Calculated properties

crystal  symmetry  system  method  remark  result
Ba₃OTe₂  P3̄m1  -  SevenNet-0 (machine-learned potential)  without LO-TO splitting  highest zone-center phonon frequency 193 cm⁻¹
CuCdAlS₃  Cm  +2% biaxial (001) strain at constant perpendicular cell length  hybrid DFT (HSE06)  without LO-TO splitting  highest zone-center phonon frequency 458 cm⁻¹
Hf₂Au₃Li  P4mm  using the Hf₂Au₃Cu cell parameters  AM05  -  density of states within about 0.2 eV of the Fermi level 0.535 states/eV per atom
CdBiSbF₈  Cm  -  TM  doubtful  hole mass (harmonic mean over directions) 2.231 m_e